Simulation summary

cubic InKRb2F6 | PBE0 | calculated least direct gap: 8.46 eV | density: 3.74 g/cm³ | energy above competing phases: 17 meV/atom
CuLiP2N4 (I-4) | HSE06 hybrid DFT | calculated least direct gap: 4.07 eV
TiOI2 (Imm2) | HSE06+D3 | calculated least direct gap: 1.47 eV | calculated band gap with spin-orbit coupling: 1.21 eV | density: 5.27 g/cm³ | energy above competing phases: 114 meV/atom
URbF4 (Pnma) | r2SCAN meta-GGA | calculated least direct gap: 1.25 eV
CaRbBr3 (Pnma) | r2SCAN+rVV10 | calculated least direct gap: 5.39 eV
HBO2 (Pna21) | r2SCAN meta-GGA | calculated least direct gap: 7.67 eV
Cr2Tl3K3Se6 (P-62m) | DFT (PBE) | calculated least direct gap: 1.26 eV
BaAgTeF (P4/nmm) | HSE06 hybrid DFT | calculated least direct gap: 2.43 eV | density: 6.45 g/cm³ | energy above competing phases: -36 meV/atom